Computed values

ordered Hf$_{0.5}$Ti$_{0.5}$O$_2$ (space group P4/nbm) ((001) biaxial strain, ε = -1.6%) was studied in PBEsol, where its unit-cell parameter a equals 4.947 Å, its unit-cell edge length c equals 4.898 Å, its ρ equals 8.044 g/cm³, its mean nearest-neighbor separation equals 1.912 Å, its shortest Ti–neighbor distance in the first coordination shell equals 1.863 Å and its distance from Ti to its farthest first-shell neighbor equals 1.863 Å. Experiment gives unstrained Hf0.5Ti0.5O2 (Pbcn) a density of 7.21 g/cm³.
Within PBEsol, RuVO$_4$ (space group P2$_1$/c) ((001) biaxial strain, ε = -1%) is found to have a unit-cell parameter a of 4.737 Å, a lattice constant b of 4.721 Å, a unit-cell edge length c of 4.823 Å, a ρ of 6.652 g/cm³, a mean nearest-neighbor separation of 1.921 Å and a shortest Ru–neighbor distance in the first coordination shell of 1.958 Å.
Within PBE, Hf$_9$Ru$_4$Ni (space group P6$_3$/mmc) is found to have a unit-cell parameter a of 8.400 Å and a unit-cell edge length c of 8.642 Å.
Within r2SCAN, TaVN$_2$ (space group P3m1) is found to have a unit-cell parameter a of 3.533 Å, a unit-cell edge length c of 12.64 Å, a ρ of 9.474 g/cm³ and a mean nearest-neighbor separation of 2.013 Å.
TiSiN$_2$O (space group Cc) (under an applied pressure of 4 GPa) was studied in r2SCAN, where its unit-cell parameter a equals 9.454 Å, its lattice constant b equals 5.683 Å, its unit-cell edge length c equals 5.000 Å, its ρ equals 2.966 g/cm³, its mean nearest-neighbor separation equals 1.698 Å and its shortest O–neighbor distance in the first coordination shell equals 1.623 Å.
ordered Hf$_{0.4}$Ti$_{0.6}$N (space group C2/m) was studied in r2SCAN, where its unit-cell parameter a equals 9.761 Å, its lattice constant b equals 4.373 Å, its unit-cell edge length c equals 6.902 Å, its ρ equals 9.089 g/cm³, its mean nearest-neighbor separation equals 2.145 Å and its conventional unit-cell parameter β equals 135.0 degrees.
Within PBEsol, ordered Ge$_{0.5}$Si$_{0.5}$O$_2$ (space group F$\bar{4}$3m) (remark: doubtful) is found to have a unit-cell parameter a of 7.684 Å and a ⟨d⟩ from the Ge site to its 4 NNs of 1.716 Å.
Within PBE+U, K$_3$GdV$_2$O$_8$ (space group P$\bar{3}$m1) is found to have a unit-cell parameter a of 6.060 Å and a unit-cell edge length c of 7.723 Å.